First-principles data

crystal & system & theory & remark & result \\
\hline
gaseous Zn(NH2)2⁻ & doublet, anion of: diamidozinc & ωB97X-D3(BJ) & the ion is at best metastable & Zn-N distance (center to ligand) 1.922 Å; N-Zn-N angle 132 degrees \\
gaseous Zn(NMe2)⁺ & triplet, cation of: (dimethylamido)zinc & ωB97X-D3(BJ) & - & Zn-N distance 2.066 Å \\
gaseous Zn(NiPr2) & name: (diisopropylamido)zinc & ωB97X-D3(BJ) & - & Zn-N distance 1.866 Å \\
gaseous Zn(Me-amd)2 & name: bis(N,N'-dimethylacetamidinato)zinc & ωB97X-D3(BJ) & - & Zn-N distance (center to ligand) 2.046 Å; smallest N-Zn-N angle 66 degrees; largest N-Zn-N angle 135 degrees \\